DFT results

## MgBaO₄ in C2
PBEsol results
enthalpy of formation: -1.71 eV per atom